Task: estimate the PBEsol result for monoclinic CsH2AsO4 [P2_1/m] (remark: doubtful).
Answer: harmonic mean of the directional hole effective masses 5.403 m_0

Q: What does LDA give for monoclinic Cd2As3P [C2]?
A: The harmonic mean of the directional hole effective masses is 0.177 m_0, the arithmetic mean of the Voigt and Reuss shear moduli is 24.05 GPa, the Hill Young's modulus EH is 62.33 GPa, the highest phonon frequency at q = 0 for the cell used in the calculation is 367.5 cm^-1, the CdAs2–CdP2 mixing energy (I4122 endmembers as reference) is 10.11 meV atom⁻¹ and the Voigt-Reuss-Hill Poisson ratio ν_VRH is 0.296.

Task: estimate the r2SCAN+D3(BJ) result for a 2D slab of monoclinic BiSbSeTe2 [P2/m] (2 ML).
Answer: harmonic mean of the directional hole effective masses 0.488 m_0

Q: What does PBEsol give for a 2D slab of rhombohedral Bi2Te2S [R3m] (2 ML)?
A: The harmonic mean of the directional hole effective masses is 0.436 m_0.